| compound | symmetry | case | functional | remark | result |
|---|---|---|---|---|---|
| Li2AuGe | F-43m | r2SCAN structure | HSE06 hybrid DFT | - | product ρλ of resistivity and mean free path (constant mean free path) 10.9 ×10⁻¹⁶ Ω m² |
| cyclo-CH(SiH)CHCHCHCH adsorption structure on CoSi(100) with Co/Si surface termination | - | - | rev-vdW-DF2 | this method missed its lab check | formation energy (against SiH4(g), CH4(g) and H2(g)) 3.93 eV |